Simulation summary

Q: What does r2SCAN+rVV10 give for monoclinic TlMnNpSe3 (P2_1/m)?
A: The electron DOS effective mass is 4.5 mₑ, the effective DOS Nc (T = 300 K) is 2.4e+20 cm⁻³, the energy of the next same-spin conduction band above the lowest conduction band is 0.00 eV, the hole effective mass is 2.6 mₑ, the valence band DOS mass is 2.9 mₑ and the effective density of states at the valence band edge at 300 K is 1.2e+20 cm⁻³.

Q: What does r2SCAN+U give for monoclinic Bi6CoO8(SO4)2 (C2)?
A: The electron DOS effective mass is 0.94 mₑ, the effective DOS Nc (T = 300 K) is 2.3e+19 cm⁻³, the energy of the next same-spin conduction band above the lowest conduction band is 0.11 eV, the absolute energy difference between the majority- and minority-spin conduction band edges is 0.03 eV, the hole effective mass is 6.3 mₑ and the valence band DOS mass is 5.4 mₑ.

Task: estimate the r²SCAN result for rhombohedral LiTbS2 (R-3m).
Answer: electron DOS effective mass 1.2 mₑ, effective DOS Nc (T = 300 K) 3.2e+19 cm⁻³, energy offset of the second conduction band from the first 3.12 eV, hole effective mass 0.96 mₑ, valence band DOS mass 2.7 mₑ and effective density of states at the valence band edge at 300 K 1.1e+20 cm⁻³

Task: estimate the r²SCAN result for cubic MnCr2Se4 (Fd-3m).
Answer: electron DOS effective mass 1.1 mₑ, effective DOS Nc (T = 300 K) 2.9e+19 cm⁻³, energy of the next same-spin conduction band above the lowest conduction band 0.00 eV, absolute energy difference between the majority- and minority-spin conduction band edges 0.52 eV, hole effective mass 1.6 mₑ and valence band DOS mass 2.1 mₑ